Simulation summary

Crystal & Symmetry & System & Functional & Remark & Result \\
\hline
short-circuited TiN(111)/ZrO2(001)/TiN(111) capacitor with a polar Pca2_1 film and Ti-terminated electrodes & - & 8 cation planes thick, rock-salt TiN strained to fit the film, abrupt single-domain model, polarization counted from cubic fluorite, with 1/2 N added for each outermost cation at its top interface, polarized away from the top interface & RPBE on r2SCAN+rVV10 geometries & not checked against measurements; includes any change in the interface's reconstruction & energy change from the stoichiometric interface (relative to N2 at 0 K, uncorrected) -2.87 eV per N added \\
O occupying an interstitial site under the Si-terminated (011) surface of MnP-structure RhSi & - & axes b < a < c, the most weakly bound atom of an adsorbed layer of 5.1 O atoms/nm² (4 per cell), with the others left on the surface, most stable site 2.15 to 4.3 Å deep & rev-vdW-DF2 & a host atom moved far off its site & largest displacement of a host atom (in the cell, from all its O atoms together) 1.47 Å; strain energy of the host lattice (in the cell, from all its O atoms together) 5.73 eV \\
MgZnSe2 & P-4m2 & interstitial Mo, an ordered alloy, with the pure elements as reservoirs & HSE06 & a lower state may be missing; a hybrid suits this metal reservoir poorly; not checked against measurements & formation energy with Fermi level at valence band top (charge -1) 7.65 eV \\
Hf0.5Zr0.5O2 (polar orthorhombic, No. 29) doped with Mg and Nb on 6.25% and 12.5% of the cation sites respectively & - & stress-free, one quasi-random Hf13Zr13Nb4Mg2O64 cell, uniform polarization reversal with oxygen crossing the cation planes, through Pbcm & HSE06 on r2SCAN+rVV10 geometries & - & theoretical band gap (at the transition state) 4.0 eV \\
reaction Ni(dmap)2* → Ni(dmap)* + dmap* on Ni/Si-terminated NiSi(111) precovered with 7.8 Ni per nm² & - & 1.54 nm² cell, dmap: 1-dimethylamino-2-propoxide & RPBE//rev-vdW-DF2 & the barrier may be too high, as the path starts above the reactants' lowest state; the clean surface was searched harder than the layer; DFT didn't follow the whole path; it binds differently on the clean surface & energy of the transition state less that on the clean surface, both relative to the gas 1.93 eV \\
bare InP(110) & - & band of the Mo-P stretch of P bonded to three In and Mo (mixed with the motion of the slab's own bonds; one mode per cell) at the reacting site after the step MoO2Cl2 → MoO2Cl* + Cl*, 1.5 nm² cell & r2SCAN+rVV10 & not checked against measurements; the product may have lower forms & infrared intensity (per cell, field normal to the surface) 5.8 km/mol \\
Ge(100)-(2×1), with one SH and one H on each dimer, and every SH on the same side of the row & - & band of the bend of GeH bonded to three Ge (8 modes per cell) at the reacting site after the step S-H* + HfCl4 → S-HfCl3* + HCl, 1.3 nm² cell & PBEsol & the product may have lower forms & harmonic wavenumber (intensity-weighted mean) 521 cm-1 \\
adsorbed Al(C2H5)Cl splitting into adsorbed AlCl and C2H5 on θ-CuAl2(101) (Al/Cu-terminated) & - & - & harmonic transition-state theory on optB88-vdW//rev-vdW-DF2 & the same calculation in rev-vdW-DF2 missed its lab check on barriers & log10 of the forward rate constant in s⁻¹ (200 °C) 4.0; log10 of the forward rate constant in s⁻¹ (300 °C) 5.5; log10 of the forward rate constant in s⁻¹ (400 °C) 6.5; log10 of the backward rate constant in s⁻¹ (300 °C, per site at unit coverages) 6.6 \\